Simulation summary

(111) face of bare iridium, ordered monolayer of the phosphonic acid C11H25O4P (R-PO(OH)2 → RPO3H* + ½ H2, R = 11-hydroxyundecyl), 5.24 molecules/nm², 1 per cell / optB88-vdW on rev-vdW-DF2 geometries (remark: this kind of calculation missed its lab check; such changes were mostly too negative; noisy by about 0.05 eV) / work function shift ΔΦ on coating: -2.31 eV
(111) face of bare rhodium, ordered monolayer of the carboxylic acid C7H6O2 (R-COOH → RCOO* + ½ H2, R = phenyl), 4.02 molecules/nm², 2 per cell / rev-vdW-DF2 (remark: this kind of calculation missed its lab check; such changes were mostly too negative) / work function shift ΔΦ on coating: -1.67 eV
clean rutile SnO₂ (110) surface, ordered monolayer of the phosphonic acid C6H6F9O3P (R-PO(OH)2 → RPO3H* + H*, R = 1H,1H,2H,2H-perfluorohexyl, H* on a surface anion), 3.11 molecules/nm², 2 per cell / BEEF-vdW on rev-vdW-DF2 geometries (remark: this kind of calculation missed its lab check; sensitive to the slab's thickness; such changes were mostly too negative; a proton has passed between the heads, so the equation gives their average form) / coating-induced work function change Δφ from the vacuum level shift under flat-band conditions: 0.20 eV
bare α-Al2O3(1-102), ordered monolayer of the sulfonic acid C8H18O3S (R-SO3H → RSO3* + H*, R = octyl, H* on a surface anion), 4.11 molecules per nm², 1 per cell / r2SCAN+rVV10 on rev-vdW-DF2 geometries (remark: this kind of calculation missed its lab check; such changes were mostly too negative) / coating-induced work function change Δφ from the vacuum level shift under flat-band conditions: -1.00 eV
clean rutile TiO₂ (110) surface, ordered monolayer of the alcohol C8H18O (R-OH → RO* + H*, R = octyl, H* on a surface anion), 2.61 molecules/nm², 1 per cell / BEEF-vdW on rev-vdW-DF2 geometries (remark: this kind of calculation missed its lab check; sensitive to the slab's thickness; such changes were mostly too negative) / coating-induced work function change Δφ from the vacuum level shift under flat-band conditions: -1.28 eV
bare tetragonal SrTiO3(001), SrO-ended, ordered monolayer of the sulfonic acid C6H6O3S (R-SO3H → RSO3* + H*, R = phenyl, H* on a surface anion), 3.3 molecules/nm², 1 per cell / rev-vdW-DF2 (remark: this kind of calculation missed its lab check; such changes were mostly too negative) / coating-induced work function change Δφ from the vacuum level shift under flat-band conditions: 0.91 eV